According to WC, cesium hexachlorotantalate (CsTaCl6) [#148] (remark: without LO-TO splitting) has a highest-frequency Γ mode without LO–TO splitting of 384 1/cm.

At the PBEsol level, Fe7Pt3PdNi3 [#99] shows a DOS near E_F (about ±0.4 eV) of 0.826 states/eV per atom, a spin polarization near E_F of -44.79 %, a Voigt–Reuss–Hill shear modulus of 104.8 GPa, a Hill Young's modulus E_H of 270.9 GPa, an elastic tensor component C11 of 416.2 GPa and an elastic tensor component C12 of 78.02 GPa.

According to PBEsol, SrSbS4 [#2] has a cell volume per atom of 25 Å³/atom.

According to MS0, Ti2Nb5 [R-3m] has a computed band gap E_g of 0.0 eV.

According to HSE06, Ga3As2Sb [P31m] has a computed E_g^dir of 0.442 eV.

At the r²SCAN level, Ca3Sc3Ge2TaO14 [#150] shows a directional harmonic mean hole mass ⟨1/m_h*⟩⁻¹ of 2.010 mₑ.

At the PET-MAD-S 1.6 (machine-learned potential) level, Li2AgAuAs4 [#1] (remark: without LO-TO splitting) shows a highest-frequency Γ mode without LO–TO splitting of 296 1/cm.

According to r²SCAN, Mg3CuZn2CdSi2 [#38] has a cell volume per atom of 17 Å³/atom.

At the PBEsol level, Pd2AgS4 [#10] shows a ΔH_f of -0.3 eV per atom.

At the PBEsol+D3(BJ) level, C5H3I2N [#42] shows a CBM effective mass of 0.76 mₑ.

At the r²SCAN level, AgCu2AsSe4 [#121] shows a B_0 of 63 GPa.

According to OFR2, antimony selenobromide (SbSeBr) [#156] has an onset energy of strong light absorption (abs. coeff. 10/μm) of 1.906 eV, a R(589 nm) of 39.28 %, a real refractive index (589 nm) of 4.212, a k (589 nm) of 0.763, a real refractive index (193 nm) of 0.837 and a k (193 nm) of 1.681.

At the HSE06 level, monoclinic zinc tungstate shows a shortest O–X distance (X in the first shell) of 1.787 angstrom and a longest O bond length in the first coordination shell of 2.130 angstrom.

According to PBEsol, Ba2CoCuN [#123] has a cell volume per atom of 22 Å³/atom.

According to PBEsol, Hg2Mg3S4Se [R3m] (+4.5% shear strain between [11-20] and [0001]) has a computed E_g^dir of 0.528 eV.

According to PBEsol, copper gallium oxide (CuGaO2) [#43] (remark: doubtful: the average over energy may be far from the value at the Fermi level itself, and can even change the other way) has a DOS near E_F (about ±0.4 eV) of 0.691 states/eV per atom.

At the PET-OMat-S (machine-learned potential) level, Ru6Pd5Ni [#71] shows a Voigt–Reuss–Hill shear modulus of 111.2 GPa, a Hill Young's modulus E_H of 287.4 GPa, a Hill-averaged Poisson ratio of 0.292, a longitudinal sound speed in the polycrystalline material of 5.678 km s⁻¹, a polycrystalline shear wave velocity of 3.077 km s⁻¹ and a Debye characteristic temperature from elastic data of 423.1 K.

According to r²SCAN, MgCd2Te3 [#156] has a computed band gap E_g of 1.6 eV.

At the PET-OMAD-S (machine-learned potential) level, Pd2Ge3 [#194] shows a Voigt–Reuss–Hill shear modulus of 19.62 GPa, a Hill Young's modulus E_H of 55.75 GPa, an elastic tensor component C11 of 131.4 GPa, an elastic tensor component C12 of 114.7 GPa, an elastic tensor component C13 of 95.54 GPa and an elastic tensor component C33 of 188.6 GPa.

According to HSE06+BSE, K2ScH5 [#123] has a ground-state direct-exciton binding energy of 1.894 eV and an energy of the first bright exciton of 1.934 eV.

At the PBEsol level, AlB2-type magnesium diboride shows a DOS near E_F (about ±0.2 eV) of 0.232 states/eV per atom and an average Fermi velocity of 8.501 10⁵ m/s.

According to r²SCAN, Ru6Cu2IrCo6 [#8] (uniaxial strain ε = +1.6% along [001]) (remark: not the ground state) has a DOS near E_F (about ±0.4 eV) of 0.994 states/eV per atom, a spin polarization near E_F of -9.33 %, a maximum local spin moment of 2.063 μ_B, a strain energy of 3.425 meV atom⁻¹ and a uniaxial stress (tension positive) of 5.400 GPa.

According to HSE12s, Au2InSn [P4/mmm] (remark: without LO-TO splitting) has a highest-frequency Γ mode without LO–TO splitting of 189 1/cm.

At the PBEsol level, D019 Co3Pt [P63/mmc] (spins 120° order) shows an average nearest-neighbor distance of 2.472 angstrom.

According to HSE06, PbHg3Te4 [#215] has a computed band gap E_g of 0.4 eV.

At the PET-OMAD-S (machine-learned potential) level, PbZn3Se3Te [#25] shows a cell volume per atom of 27 Å³/atom.

At the PBEsol+SOC level, CoIrCuZn [#216] shows a net spin moment of 0.5 μB per atom.

According to LDA, Sc2Ru6C [#225] has a ΔH_f of -0.2 eV per atom.

According to RS-DDH, CsPCl6 [#216] has a computed band gap E_g of 5.5 eV.

At the r²SCAN level, Hg3Zn3Se4Te2 [P3m1] (-1.5% uniaxial strain along [0001]) shows a cell volume per atom of 28 Å³/atom.

At the MACE-MPA-0 (machine-learned potential) level, In2SnSe [#25] shows a total energy with respect to the I-42d-ordered phase of 5.112 meV atom⁻¹.

According to HSE06, Ba5Ga6 [#187] has a DOS near E_F (about ±0.4 eV) of 0.499 states/eV per atom, a Voigt–Reuss–Hill shear modulus of 19.72 GPa, a Hill Young's modulus E_H of 48.22 GPa, an elastic tensor component C11 of 56.87 GPa, an elastic tensor component C12 of 9.12 GPa and an elastic tensor component C13 of 18.24 GPa.